Compound; Space group; System; Functional; Remark; Total energy minus that of the R3 configuration in which 100% of pairs are unlike [meV per atom]
ordered ScIn₀.₅Ga₀.₅O₃; R3; R3 ordered phase, 12% dissimilar pairs; DFT-PBE; -; -8.419
ordered In₀.₅GaAl₀.₅O₃; R3; R3 ordered phase, 50% dissimilar pairs; PBEsol+D3; doubtful: it includes the strain energy of another functional's geometry; 2.936